| Formula | Space group | System | Functional | Remark | Isotropic hyperfine parameter a for ¹¹B [MHz] | ¹¹B anisotropic hyperfine constant b (A∥ = a + 2b) [MHz] |
|---|---|---|---|---|---|---|
| BN | F-43m | Si_B-C_B complex, charge +1, spin 1/2, about Cs symmetry, nucleus: B with 4 N at 1.54 to 1.57 Å, 2.32 Å from the atom with the most spin | DFT-HSE06 | this charge is never the stable one; in a test radical the isotropic part was over 25% off the all-electron value | 18.0 | 1.40 |